First-principles data

We ran PBEsol, on the structure from HSE06 on BaSrLaBiO6 (P-1, No. 2) and found that its electronic permittivity in PBEsol is 4.72.